{"formula": "CdI2-type SnSe2", "case": "+1.5% uniaxial strain along [1-100], other dimensions held", "xc": "PBE+D3(BJ)", "average nearest-neighbour interatomic distance [angstrom]": 2.730, "minimum distance from Se to its nearest neighbors [angstrom]": 2.730, "distance from Se to its farthest first-shell neighbor [angstrom]": 2.747}
{"formula": "tetragonal LaNiSi", "sg": "I41md, No. 109", "case": "-3% biaxial strain in the (001) plane, other dimensions held", "xc": "DFT-LDA", "average nearest-neighbour interatomic distance [angstrom]": 2.518, "minimum distance from Ni to its nearest neighbors [angstrom]": 2.285, "distance from Ni to its farthest first-shell neighbor [angstrom]": 2.294}
{"formula": "rhombohedral Ge2Si2C", "sg": "R3m, No. 160", "case": "-3% biaxial strain in the (0001) plane, other dimensions held", "xc": "GGA-PBEsol", "average nearest-neighbour interatomic distance [angstrom]": 2.086, "minimum distance from Si to its nearest neighbors [angstrom]": 1.882, "distance from Si to its farthest first-shell neighbor [angstrom]": 2.310}
{"formula": "W3MoSe3Te5", "sg": "Pm", "case": "+1.6% uniaxial strain along [010], other dimensions held", "xc": "r²SCAN+D3(BJ)", "average nearest-neighbour interatomic distance [angstrom]": 2.635, "minimum distance from Se to its nearest neighbors [angstrom]": 2.518, "distance from Se to its farthest first-shell neighbor [angstrom]": 2.702}
{"formula": "trigonal ZrSnS4", "sg": "P3m1, No. 156", "case": "+3% shear strain between [1-100] and [0001]", "xc": "PBE+D3(BJ)", "average nearest-neighbour interatomic distance [angstrom]": 2.564, "minimum distance from Sn to its nearest neighbors [angstrom]": 2.570, "distance from Sn to its farthest first-shell neighbor [angstrom]": 2.580}
{"formula": "orthorhombic ThCoGa4", "sg": "Cmcm, No. 63", "case": "-4.5% uniaxial strain along [001], other dimensions held", "xc": "r²SCAN", "average nearest-neighbour interatomic distance [angstrom]": 2.516, "minimum distance from Ga to its nearest neighbors [angstrom]": 2.290, "distance from Ga to its farthest first-shell neighbor [angstrom]": 3.156}
{"formula": "monoclinic NiPd5Ge2Si", "sg": "Pm, No. 6", "case": "on the lattice of PtPd5Ge2Si", "xc": "GGA-PBE", "average nearest-neighbour interatomic distance [angstrom]": 2.475, "average distance from the Ni site to its 13 nearest neighbors [angstrom]": 2.858}
{"formula": "MoCrTe4", "sg": "P-6m2", "case": "+1.5% shear strain between [11-20] and [1-100]", "xc": "rev-vdW-DF2", "average nearest-neighbour interatomic distance [angstrom]": 2.706, "minimum distance from Cr to its nearest neighbors [angstrom]": 2.676, "distance from Cr to its farthest first-shell neighbor [angstrom]": 2.684}
{"formula": "Sb2Se3", "case": "two-dimensional crystal", "xc": "GGA-PBE", "average nearest-neighbour interatomic distance [angstrom]": 2.856, "thickness between the outermost atoms [angstrom]": 6.905, "lattice parameter along the a axis [angstrom]": 4.063, "mean distance between the Se site and its first-shell neighbors [angstrom]": 2.915}
{"formula": "LaGaPb", "sg": "P63/mmc", "case": "on the lattice of LaCuPb", "xc": "GGA-PBEsol", "average nearest-neighbour interatomic distance [angstrom]": 2.889, "average distance from the Ga site to its 3 nearest neighbors [angstrom]": 2.665}
{"formula": "rhombohedral ScAl3O6", "sg": "R3, No. 146", "case": "on the lattice of GaAl3O6", "xc": "GGA-PBEsol", "average nearest-neighbour interatomic distance [angstrom]": 1.859, "average distance from the Sc site to its 6 nearest neighbors [angstrom]": 2.083}
{"formula": "Li4NiHg2Sn", "sg": "R3m", "case": "+1.6% uniaxial strain along [0001], other dimensions held", "xc": "r²SCAN", "average nearest-neighbour interatomic distance [angstrom]": 2.655, "minimum distance from Li to its nearest neighbors [angstrom]": 2.553, "distance from Li to its farthest first-shell neighbor [angstrom]": 3.383}
{"formula": "CoCu", "sg": "Pmm2", "case": "+1.5% biaxial strain in the (001) plane, other dimensions held", "xc": "GGA-PBEsol", "average nearest-neighbour interatomic distance [angstrom]": 2.453, "minimum distance from Cu to its nearest neighbors [angstrom]": 2.431, "distance from Cu to its farthest first-shell neighbor [angstrom]": 2.562}
{"formula": "alpha-LiIO3", "case": "+3% uniaxial strain along [0001], other dimensions held", "xc": "GGA-PBEsol", "average nearest-neighbour interatomic distance [angstrom]": 1.881, "minimum distance from I to its nearest neighbors [angstrom]": 1.832, "distance from I to its farthest first-shell neighbor [angstrom]": 1.832}
{"formula": "Pt2Si", "sg": "I4/mmm", "case": "+2.4% biaxial strain in the (110) plane, other dimensions held", "xc": "GGA-PBE", "average nearest-neighbour interatomic distance [angstrom]": 2.532, "minimum distance from Si to its nearest neighbors [angstrom]": 2.532, "distance from Si to its farthest first-shell neighbor [angstrom]": 2.532}
{"formula": "TiO2", "sg": "Pnma", "case": "-4.5% biaxial strain in the (001) plane, other dimensions held", "xc": "GGA-PBEsol", "average nearest-neighbour interatomic distance [angstrom]": 1.811, "minimum distance from Ti to its nearest neighbors [angstrom]": 1.765, "distance from Ti to its farthest first-shell neighbor [angstrom]": 1.999}
{"formula": "PbPS3", "sg": "P21/c", "case": "on the lattice of PbPSe3", "xc": "GGA-PBEsol", "average nearest-neighbour interatomic distance [angstrom]": 2.221, "mean distance between the S site and its first-shell neighbors [angstrom]": 2.036}
{"formula": "orthorhombic Fe6CoPd", "sg": "Amm2, No. 38", "case": "+0.75% shear strain between [100] and [010]", "xc": "GGA-PBEsol", "average nearest-neighbour interatomic distance [angstrom]": 2.439, "minimum distance from Pd to its nearest neighbors [angstrom]": 2.477, "distance from Pd to its farthest first-shell neighbor [angstrom]": 2.885}
{"formula": "tetragonal ordered Sr0.5Ca0.5AlO3", "sg": "P4/mmm, No. 123", "case": "on the lattice of SrCaFe2O6", "xc": "GGA-PBE", "average nearest-neighbour interatomic distance [angstrom]": 2.061, "average distance from the Al site to its 6 nearest neighbors [angstrom]": 1.905}
{"formula": "tetragonal SnV2CGe2", "sg": "I-4m2, No. 119", "case": "on the lattice of SnSi2CGe2", "xc": "r²SCAN", "average nearest-neighbour interatomic distance [angstrom]": 2.247, "average distance from the V site to its 2 nearest neighbors [angstrom]": 1.936}
{"formula": "rhombohedral Li4Au2SnPb", "sg": "R3m, No. 160", "case": "on the lattice of Li4Au2GaPb", "xc": "GGA-PBE", "average nearest-neighbour interatomic distance [angstrom]": 2.774, "average distance from the Sn site to its 8 nearest neighbors [angstrom]": 2.784}
{"formula": "tetragonal Zr4CP4", "sg": "I4/mmm, No. 139", "case": "on the lattice of Zr4CAs4", "xc": "GGA-PBEsol", "average nearest-neighbour interatomic distance [angstrom]": 2.507, "mean distance between the P site and its first-shell neighbors [angstrom]": 2.694}
{"formula": "WReO6", "case": "two-dimensional crystal, +1% biaxial strain in its plane", "xc": "GGA-PBEsol", "remark": "doubtful", "average nearest-neighbour interatomic distance [angstrom]": 1.803, "minimum distance from O to its nearest neighbors [angstrom]": 1.677}
{"formula": "Al2AsSb", "sg": "Pmm2", "case": "on the lattice of Ga2AsSb", "xc": "r²SCAN", "average nearest-neighbour interatomic distance [angstrom]": 2.535, "average distance from the Al site to its 4 nearest neighbors [angstrom]": 2.558}
{"formula": "trigonal Zn3Hg3S3TeSe2", "sg": "P31m, No. 157", "case": "on the lattice of Cd3Hg3S3TeSe2", "xc": "GGA-PBEsol", "average nearest-neighbour interatomic distance [angstrom]": 2.511, "average distance from the Zn site to its 4 nearest neighbors [angstrom]": 2.564}
{"formula": "TaW2MoSe8", "sg": "Pmm2", "case": "+2% biaxial strain in the (010) plane, other dimensions held", "xc": "PBE+D3(BJ)", "average nearest-neighbour interatomic distance [angstrom]": 2.556, "minimum distance from Se to its nearest neighbors [angstrom]": 2.549, "distance from Se to its farthest first-shell neighbor [angstrom]": 2.594}
{"formula": "orthorhombic TiNbCu4", "sg": "Amm2, No. 38", "case": "+1% biaxial strain in the (001) plane, other dimensions held", "xc": "r²SCAN", "average nearest-neighbour interatomic distance [angstrom]": 2.585, "minimum distance from Cu to its nearest neighbors [angstrom]": 2.562, "distance from Cu to its farthest first-shell neighbor [angstrom]": 2.930}
{"formula": "trigonal Y3Sc2AlN6", "sg": "P3m1, No. 156", "case": "-3% biaxial strain in the (0001) plane, other dimensions held", "xc": "GGA-PBE", "average nearest-neighbour interatomic distance [angstrom]": 2.258, "minimum distance from Y to its nearest neighbors [angstrom]": 2.345, "distance from Y to its farthest first-shell neighbor [angstrom]": 2.355}
{"formula": "tetragonal HfSiO4", "sg": "I-4m2, No. 119", "case": "on the lattice of HfTiO4", "xc": "GGA-PBEsol", "average nearest-neighbour interatomic distance [angstrom]": 1.894, "average distance from the Si site to its 6 nearest neighbors [angstrom]": 1.909}
{"formula": "InSbSeTe2", "case": "two-dimensional crystal, +0.5% biaxial strain in its plane", "xc": "GGA-PBE", "average nearest-neighbour interatomic distance [angstrom]": 2.953, "thickness between the outermost atoms [angstrom]": 6.793, "minimum distance from Sb to its nearest neighbors [angstrom]": 2.996, "distance from Sb to its farthest first-shell neighbor [angstrom]": 3.032}
{"formula": "hexagonal LiCo6P4", "sg": "P-6m2, No. 187", "case": "-3% biaxial strain in the (11-20) plane, other dimensions held", "xc": "GGA-PBE", "average nearest-neighbour interatomic distance [angstrom]": 2.203, "minimum distance from Co to its nearest neighbors [angstrom]": 2.115, "distance from Co to its farthest first-shell neighbor [angstrom]": 2.590}
{"formula": "monoclinic WO3", "sg": "P21/c", "xc": "r²SCAN", "remark": "doubtful", "average nearest-neighbour interatomic distance [angstrom]": 1.788, "smallest separation between any tungsten atom and another atom [angstrom]": 1.756}